First-principles data

MACE-MPA-0 (machine-learned potential) predicts that AlB3N3Sb (space group R3m) (remark: without LO-TO splitting) has a highest zone-center phonon of 1135 cm-1.

r2SCAN+D3(BJ) predicts that Ca4AsSbO (space group I4mm) has a volume of 23.8 Å³/atom.

PET-OMat-S (machine-learned potential) predicts that Mg2Zn5Te7 (space group R3m) has a shear modulus (Hill average) of 16.83 GPa, a Young's modulus (Hill average) of 44.23 GPa, an elastic constant C11 of 64.04 GPa, an elastic constant C12 of 31.43 GPa, an elastic constant C13 of 22.11 GPa and an elastic constant C33 of 78.35 GPa.

PBEsol predicts that HgBe3S2Te2 (space group P3m1) (remark: without LO-TO splitting) has a highest zone-center phonon of 674 cm-1.

r2SCAN predicts that K2HgSiS3Se (space group Cm) has a static dielectric constant of 10.4.

PET-OMAD-S (machine-learned potential) gives InPt2Si2 (space group C2/m) (remark: without LO-TO splitting) a highest zone-center phonon of 409 cm-1.

HSE06 predicts that Ti3TaZn2 (space group P-3m1) has an elastic constant C33 of 235.3 GPa, an elastic constant C44 of 65.81 GPa, a Poisson's ratio (Hill average) of 0.296, a longitudinal speed of sound in a polycrystal of 5.293 km/s, a transverse speed of sound in a polycrystal of 2.847 km/s and an elastic Debye temperature of 374.6 K.

HISS gives MnGa (space group Pm-3m) (remark: doubtful) a volume of 17.0 Å³/atom.